First-principles data

## Pt5RhMg2 (space group Pbam)
DFT (r2SCAN) results
colour CIELAB (L*): 86
colour CIELAB (a*): 0.00
colour CIELAB (b*): 2
colour CIELAB (C*): 2

## Al2Pd2La (space group P4/nmm)
DFT (r2SCAN) results
states at the Fermi level per eV per atom of its element (La 5d): 1.06
states at the Fermi level per eV per atom of its element (La 4f): 0.090
states at the Fermi level per eV per atom of its element (Pd 4d): 0.23
states at the Fermi level per eV per atom of its element (Al 3p): 0.78